Calculated properties

r2SCAN+D3(BJ) gives C4H9NO3 (P212121) (remark: doubtful) a hole mass (harmonic mean over directions) of 2.332 m_e.